Calculated properties

Within r2SCAN+D3(BJ), a sheet of Sb3Se4 (space group C2/m) (2 layers) is found to have a WF of 4.61 eV.
Within HSE06, the (110) face of hafnium zirconium niobium nitride (HfZr2NbN4) (space group No. 123) (4.5 Å thin film) is found to have a WF of 2.75 eV.
Within LDA, a (0001)-oriented film of Ti2W3 intermetallic (roughly 9 Å in thickness, a {111} face of the cubic parent, outermost titanium substituted with tantalum) is found to have a WF of 3.93 eV.
The (100) face of PdAu2In intermetallic (space group No. 119) (8.2 Å thin film) was studied in HSE06, where its WF equals 4.54 eV.
The (10-10) face of hafnium palladium silicide (HfPdSi) (space group No. 189) (13.2 Å thin film) was studied in r²SCAN, where its WF equals 4.24 eV.
Within rMS-RPBEl, the (001) face of Ba3Pd3Cu intermetallic (space group No. 12) (14.9 Å thin film) is found to have a WF of 2.23 eV.
The (100) face of Ta8Pd intermetallic (space group No. 139) (4.8 Å thin film) was studied in HISS, where its WF equals 3.68 eV.
The (11-20) face of kotulskite (palladium monotelluride) (space group No. 194) (10.4 Å thin film) was studied in PBEsol, where its WF equals 4.67 eV.
A (110) film of Co2GaAl (about 8 Å thick, with Hf for the outermost Al) was studied in HSEsol, where its WF equals 4.44 eV.
The (110) face of magnesium platinum palladium germanide (MgPtPdGe) (space group No. 216) (4.4 Å thin film) was studied in r²SCAN, where its WF equals 3.98 eV.
A (10-10)-oriented film of TaMoFe4 intermetallic (roughly 8 Å in thickness, outermost Fe sites occupied by Mn) was studied in PBEsol, where its WF equals 4.42 eV.
Within r²SCAN, the (100) face of uranium copper carbide (UCuC2) (space group No. 129) (3.5 Å thin film) (remark: doubtful) is found to have a WF of 3.02 eV.
Within MS0, the (110) surface of HfZrAg (space group P4/mmm) (4.5 Å film) is found to have a WF of 3.86 eV.
The (11-20) face of BaIrNiZn intermetallic (space group No. 160) (4.3 Å thin film) was studied in HSE06, where its WF equals 3.38 eV.
As measured, WO2 (P21/c) has a work function of 4.95 eV. Within r²SCAN, the (101) face of rutile-type tungsten dioxide (4.7 Å thin film) is found to have a WF of 3.86 eV.
Within vdW-DF-cx, the (110) face of TaCo4Al5 intermetallic (space group No. 123) (6.0 Å thin film) is found to have a WF of 4.78 eV.
The (110) surface of V3CoNi2 (space group P4/mmm) (5.3 Å film) was studied in HSE06, where its WF equals 4.30 eV.
The (11-20) surface of Fe2CoNi3 (space group P-3m1) (6.2 Å film) was studied in HSEsol (remark: doubtful: the cells may be in different spin or electronic states, so their differences needn't come from the stated change), where its WF equals 4.15 eV.
Within HSE06, the (110) face of L10 IrTa (6.0 Å thin film) is found to have a WF of 4.78 eV.
The (110) surface of CoGaGe (space group F-43m) (9.8 Å film) was studied in PBEsol, where its WF equals 4.72 eV.
The (100) face of FeCo8 intermetallic (space group No. 139) (14.8 Å thin film) was studied in PBEsol, where its WF equals 4.51 eV.
The (110) face of Nb4RhPt3 intermetallic (space group No. 123) (9.9 Å thin film) was studied in rev-vdW-DF2, where its WF equals 4.67 eV.
The (100) surface of LaNiGa3 (space group I-4m2) (4.2 Å film) was studied in HISS+SOC, where its WF equals 4.00 eV.
Within BLYP, the (101) face of SrCu4Ga4 intermetallic (space group No. 87) (7.9 Å thin film) is found to have a WF of 3.80 eV.